PBEsol run on a 5-atom Mg cluster on Si(111), with one H on each top Si atom, lowest form found, unreacted with the surface (remark: the same calculation in r2SCAN+rVV10 missed its lab check; a larger cell may hold a lower, longer shape; rests on an intact structure that is metastable against reacting with the surface; a cluster reacted with the surface in this method; the flat form may be barely stable, or a saddle) finished: energy per atom to break the cluster up completely into isolated adatoms on the surface = 0.43 eV, energy cost of splitting off one atom as an isolated adatom = 0.57 eV, energy per atom above the bulk-metal reference = 1.16 eV, per-atom atomization energy of the supported cluster, to free atoms and the bare surface = 0.56 eV, fragmentation energy, N → 3 + 2 atoms, both fragments adsorbed = 0.87 eV
rev-vdW-DF2 run on 4-atom Cu nanocluster on adsorbate-free beta-Si3N4(0001), most favorable adsorption geometry found, cluster unreacted with the surface (remark: the same calculation in r2SCAN+rVV10 missed its lab check; the surface is metastable, as it has a lower form) finished: energy per atom to break the cluster up completely into isolated adatoms on the surface = 0.27 eV, energy cost of splitting off one atom as an isolated adatom = 0.55 eV, energy per atom above the bulk-metal reference = 0.21 eV, per-atom atomization energy of the supported cluster, to free atoms and the bare surface = 3.39 eV, fragmentation energy, N → 2 + 2 atoms, both fragments adsorbed = 0.35 eV
PBEsol run on Ru_2 cluster on the clean TaC(100) surface, most favorable adsorption geometry found, cluster unreacted with the surface (remark: the same calculation in r2SCAN+rVV10 missed its lab check) finished: energy per atom to break the cluster up completely into isolated adatoms on the surface = 0.50 eV, energy cost of splitting off one atom as an isolated adatom = 1.00 eV, energy per atom above the bulk-metal reference = 1.61 eV, per-atom atomization energy of the supported cluster, to free atoms and the bare surface = 6.16 eV
r²SCAN+rVV10 run on cluster of 2 iridium atoms on the (101) face of α-cristobalite SiO2 bearing 4.9 NH2 groups per square nanometer, most favorable adsorption geometry found, cluster unreacted with the surface (remark: this method missed its lab check; may include a change of the surface itself; rests on an intact structure that is metastable against reacting with the surface; the surface is metastable, as it has a lower form) finished: energy per atom to break the cluster up completely into isolated adatoms on the surface = 0.36 eV, energy cost of splitting off one atom as an isolated adatom = 0.73 eV, energy per atom above the bulk-metal reference = 4.17 eV, per-atom atomization energy of the supported cluster, to free atoms and the bare surface = 3.41 eV
r²SCAN+rVV10 run on Au4/W(110), most favorable adsorption geometry found, cluster unreacted with the surface (remark: this method missed its lab check; a larger cell may hold a lower, longer shape) finished: energy per atom to break the cluster up completely into isolated adatoms on the surface = 0.04 eV, energy cost of splitting off one atom as an isolated adatom = 0.09 eV, energy per atom above the bulk-metal reference = -0.43 eV, per-atom atomization energy of the supported cluster, to free atoms and the bare surface = 4.25 eV, fragmentation energy, N → 2 + 2 atoms, both fragments adsorbed = 0.07 eV
RPBE run on Rh4/Ru(0001), most favorable adsorption geometry found, cluster unreacted with the surface (remark: the same calculation in r2SCAN+rVV10 missed its lab check; a larger cell may hold a lower, longer shape) finished: energy per atom to break the cluster up completely into isolated adatoms on the surface = 0.26 eV, energy cost of splitting off one atom as an isolated adatom = 0.40 eV, energy per atom above the bulk-metal reference = 0.35 eV, per-atom atomization energy of the supported cluster, to free atoms and the bare surface = 4.63 eV, fragmentation energy, N → 2 + 2 atoms, both fragments adsorbed = 0.60 eV
RPBE run on Rh_6/θ-TaN(0001) with 1 ML NH occupying the next N sites, most favorable adsorption geometry found, cluster unreacted with the surface (remark: the same calculation in r2SCAN+rVV10 missed its lab check; a lower flat form between the capping groups may have been missed; rests on an intact structure that is metastable against reacting with the surface; a cluster changed between flat and heaped in this method; an idealized termination; the flat form isn't level) finished: energy per atom to break the cluster up completely into isolated adatoms on the surface = 2.00 eV, energy cost of splitting off one atom as an isolated adatom = 2.88 eV, energy per atom above the bulk-metal reference = 2.07 eV, per-atom atomization energy of the supported cluster, to free atoms and the bare surface = 2.92 eV, fragmentation energy, N → 4 + 2 atoms, both fragments adsorbed = 3.86 eV, fragmentation energy, N → 3 + 3 atoms, both fragments adsorbed = 4.75 eV
RPBE run on a 5-atom Ti cluster on bare ZrN(100), lowest form found, unreacted with the surface (remark: the same calculation in r2SCAN+rVV10 missed its lab check) finished: energy per atom to break the cluster up completely into isolated adatoms on the surface = 1.02 eV, energy per atom above the bulk-metal reference = 0.93 eV, per-atom atomization energy of the supported cluster, to free atoms and the bare surface = 3.89 eV, fragmentation energy, N → 3 + 2 atoms, both fragments adsorbed = 1.86 eV
PBEsol run on 5-atom zinc nucleus on clean TiN(111) (Ti-terminated), most favorable adsorption geometry found, cluster unreacted with the surface (remark: the same calculation in r2SCAN+rVV10 missed its lab check; includes a change of the slab's own moment; a larger cell may hold a lower, longer shape; the slab's magnetism may be an artefact) finished: energy per atom to break the cluster up completely into isolated adatoms on the surface = 0.21 eV, energy per atom above the bulk-metal reference = -0.50 eV, per-atom atomization energy of the supported cluster, to free atoms and the bare surface = 2.09 eV, fragmentation energy, N → 3 + 2 atoms, both fragments adsorbed = 0.55 eV
HSE06+D3(BJ)//r²SCAN+rVV10 run on supported Zn_6 cluster on bare m-HfO2(-111), most favorable adsorption geometry found, cluster unreacted with the surface (remark: the same calculation in r2SCAN+rVV10 missed its lab check) finished: energy per atom to break the cluster up completely into isolated adatoms on the surface = 0.29 eV, per-atom atomization energy of the supported cluster, to free atoms and the bare surface = 0.74 eV, fragmentation energy, N → 4 + 2 atoms, both fragments adsorbed = 0.84 eV
RPBE run on a 2-atom Au cluster on bare TiC(100), lowest form found, unreacted with the surface (remark: the same calculation in r2SCAN+rVV10 missed its lab check) finished: energy per atom to break the cluster up completely into isolated adatoms on the surface = 0.45 eV, energy cost of splitting off one atom as an isolated adatom = 0.90 eV, energy per atom above the bulk-metal reference = 0.48 eV, per-atom atomization energy of the supported cluster, to free atoms and the bare surface = 1.97 eV
r²SCAN+rVV10 run on Sb3/Ta(110), most favorable adsorption geometry found, cluster unreacted with the surface (remark: this method missed its lab check) finished: energy per atom to break the cluster up completely into isolated adatoms on the surface = -0.01 eV, energy cost of splitting off one atom as an isolated adatom = -0.01 eV, per-atom atomization energy of the supported cluster, to free atoms and the bare surface = 4.71 eV
r²SCAN+rVV10 run on Au3 on S-deficient monolayer MoS2 (freestanding, one S vacancy per 16 top S sites), most favorable adsorption geometry found, cluster unreacted with the surface (remark: this method missed its lab check; each separated part has a vacancy of its own) finished: energy per atom to break the cluster up completely into isolated adatoms on the surface = -0.46 eV, energy cost of splitting off one atom as an isolated adatom = -0.54 eV
rev-vdW-DF2 run on cluster of 3 cobalt atoms on a (100)-oriented Si0.5Ge0.5 substrate whose (2×1) surface is passivated with one H per dimer atom, putative ground state, reactive adsorption included (remark: the same calculation in r2SCAN+rVV10 missed its lab check; an atom lies within the surface; includes the cost of raising sunken adatoms to the surface; it reacts with the surface, and a lower structure may well be missing; its magnetic state differs between methods) finished: energy per atom to break the cluster up completely into isolated adatoms on the surface = 0.51 eV
PBEsol run on 6-atom Pt cluster on hydroxylated α-Al2O3(0001), with 15.3 bridging OH per nm², most favorable adsorption geometry found, cluster unreacted with the surface (remark: the same calculation in r2SCAN+rVV10 missed its lab check) finished: energy per atom to break the cluster up completely into isolated adatoms on the surface = 2.01 eV, energy cost of splitting off one atom as an isolated adatom = 2.95 eV, energy per atom above the bulk-metal reference = 2.20 eV, fragmentation energy, N → 4 + 2 atoms, both fragments adsorbed = 3.88 eV, fragmentation energy, N → 3 + 3 atoms, both fragments adsorbed = 3.88 eV
r²SCAN+rVV10 run on supported Pt_2 cluster on a single layer of WSe2, most favorable adsorption geometry found, cluster unreacted with the surface (remark: this method missed its lab check; the flat form isn't level) finished: energy per atom to break the cluster up completely into isolated adatoms on the surface = 0.23 eV, energy cost of splitting off one atom as an isolated adatom = 0.45 eV, energy per atom above the bulk-metal reference = 3.21 eV, per-atom atomization energy of the supported cluster, to free atoms and the bare surface = 2.90 eV